Calculated properties

r2SCAN+U gives As2MnO6 (P-31m, trigonal) a bulk modulus B of 153 GPa.

r2SCAN gives CsHg4Na6 (P4/mmm, tetragonal) a bulk modulus B of 11 GPa.